formula & space group & case & method & remark & result & measured \\
\hline
Pb2TiSnO6 & P4/mmm & - & SevenNet-l3i5 (machine-learned potential) & - & softest optical mode frequency at q = 0 (negative if unstable) -203.0 cm⁻¹ & - \\
PbSnSSe & - & two-dimensional structure & AM05 & without LO-TO splitting & top zone-centre optical mode 261 cm⁻¹ & - \\
Zr$_2$MgPbO$_6$ & No. 160 & - & SevenNet-0 (machine-learned potential) & - & softest optical mode frequency at q = 0 (negative if unstable) -166.0 cm⁻¹ & - \\
CoBr2 & - & sheet, +2.4% uniaxial strain along a shortest lattice vector & WC & - & mean density of states in a window of roughly ±0.2 eV centred on E$_F$ 1.569 states/eV per atom; spin polarisation near the Fermi level -84.48 %; largest local spin magnetic moment μ$_{spin}$ 2.392 Bohr magnetons & - \\
ordered Mg$_{0.5}$Cd$_{0.5}$S$_{0.5}$Se$_{0.5}$ & No. 160 & uniaxially strained by +2.4% along [0001] & PET-OMat-S (machine-learned potential) & - & atomic volume 26.8 Å^3/atom & - \\
nickel oxide & No. 129 & - & LDA+U & - & mean density of states in a window of roughly ±0.4 eV centred on E$_F$ 0.246 states/eV per atom; spin polarisation near the Fermi level -0.16 %; largest local spin magnetic moment μ$_{spin}$ 1.652 Bohr magnetons & NiO (Fm-3m): ordered moment 1.8 μB (for Ni, antiferromagnetic) \\
HgZnS2 & P63mc & +1.5% uniaxial strain along [1-100] & PBE+D3(BJ) & - & calculated minimum direct energy gap 0.609 eV & - \\
GeSi2N4 & P21/m & +2% uniaxial strain along [010], other dimensions held & DFT (PBEsol) & doubtful & ΔE vs. the undeformed cell 6.371 meV/atom & - \\
ordered Mg$_{0.5}$Cd$_{0.5}$SnS$_2$ & No. 65 & pressurized to 2 GPa & r2SCAN meta-GGA & - & longest Sn–X distance (X = first-shell neighbor) 2.769 Å; ΔV/V$_0$ -2.827 % & - \\
Bi$_2$Ba & No. 63 & - & BLYP & without LO-TO splitting & top zone-centre optical mode 95 cm⁻¹ & - \\
Cu$_2$NiCo & No. 99 & - & EAM (force field) & - & atomic volume 11.4 Å^3/atom & - \\
Mo$_2$WHfN$_4$ & No. 10 & - & SevenNet-l3i5 (machine-learned potential) & without LO-TO splitting & top zone-centre optical mode 604 cm⁻¹ & - \\
B$_5$P$_3$As$_2$ & No. 160 & uniaxially strained by +1.5% along [0001] & DFT (PBEsol) & - & ΔE vs. the undeformed cell 3.142 meV/atom; uniaxial tensile stress (negative in compression) 5.472 GPa & - \\
ordered GaSe$_{0.5}$S$_{0.5}$ & No. 156 & - & DFT-LDA & - & calculated minimum direct energy gap 0.889 eV & - \\
AuCaLaSi3 & Amm2 & - & r2SCAN meta-GGA & - & lattice constant a 4.246 Å; unit-cell parameter b 8.767 Å; cell length c 14.21 Å; calculated density 5.781 g/cm^3; mean nearest-neighbour (NN) spacing 2.641 Å; shortest La nearest-neighbour distance 3.149 Å & - \\
NbLaMg$_2$O$_6$ & No. 225 & - & DFT (PBEsol) & - & softest optical mode frequency at q = 0 (negative if unstable) -296.7 cm⁻¹ & - \\